DFT results

At the Meep, on r2SCAN+D4 level, Hf4AsN4Br2 [P6_3/mmc, no. 194] shows a WGP extinction ratio at 248 nm of 45.0 dB and a wire grid polarizer transmission (248 nm) of 41 %.